Calculated properties

Task: estimate the r2SCAN+D4 result for NaHSe in No. 129.
Answer: directionally averaged hole effective mass (harmonic mean) 1.145 m₀

Task: estimate the DFT-r2SCAN result for In₂GaAl₂BAs₆ in No. 1 (P1-type order, 60% pairs of dissimilar atoms).
Answer: directionally averaged hole effective mass (harmonic mean) 0.103 m₀ and energy measured from that of the Cm ordering with an unlike-pair fraction of 30% -0.787 meV atom⁻¹

Q: What does DFT-HSE06 give for MgC₂ in No. 136 (biaxial ε∥ = +1.5%, (100) plane) (remark: doubtful)?
A: The directionally averaged hole effective mass (harmonic mean) is 1.335 m₀.

Q: What does DFT-PBEsol give for Sr2MgH6 in P-3m1 (remark: doubtful)?
A: The directionally averaged hole effective mass (harmonic mean) is 0.462 m₀.

Q: What does r2SCAN+D3(BJ)-ATM give for Zr₂Pt₂GaBi in No. 122 ((110)-plane biaxial strain: +2%, cell clamped out of plane)?
A: The directionally averaged hole effective mass (harmonic mean) is 0.414 m₀, the energy relative to the unstrained structure is 16.01 meV atom⁻¹ and the average of the two in-plane principal stresses (tension taken as positive) is 5.759 GPa.

Task: estimate the WC result for MgPb3Se4 in P-43m.
Answer: directionally averaged hole effective mass (harmonic mean) 0.505 m₀

Q: What does DFT-PBEsol give for AlB₄N₅ in No. 82 (under uniaxial strain of +3% in the [001] direction)?
A: The directionally averaged hole effective mass (harmonic mean) is 0.598 m₀, the energy relative to the unstrained structure is 9.562 meV atom⁻¹ and the applied uniaxial stress (σ > 0 for tension) is 15.76 GPa.

Q: What does SCAN give for Bi₂GeN₂O₂ in No. 164?
A: The directionally averaged hole effective mass (harmonic mean) is 1.002 m₀ and the median optical excitation energy is 4.388 eV.